crystal  theory  hole barrier from CdSe into SrSe [eV]  electron barrier from SrSe into CdSe [eV]
cubic strontium selenide (100) covered by hexagonal cadmium selenide (101̄0)  r2SCAN+rVV10 with HSE06 band edges  0.24  -1.24